Calculated properties

Within r2SCAN, the Al8Cu4Np(101) surface (space group I4/mmm, tetragonal) (top layer Al, then NpCu2Al2) is found to have a WF of 4.08 eV.